Calculated properties

| Formula | Space group | Method | Lightness (L*) | a* value | Yellowness (b*) | Colour coordinate C* (CIELAB) |
|---|---|---|---|---|---|---|
| tetragonal Ni<sub>5</sub>AuZn<sub>4</sub> | P4/mmm, tetragonal | r2SCAN | 80 | -1 | 11 | 11 |
| AuBe5-type ZrNi<sub>5</sub> | - | r2SCAN | 82 | 2 | 7 | 7 |
| rhombohedral LaPdAg<sub>2</sub>In<sub>4</sub> | R-3m, rhombohedral | r2SCAN | 81 | 2 | 2 | 3 |
| Sr3Pd20Ge6 | Fm-3m | r2SCAN | 75 | 7 | 2 | 7 |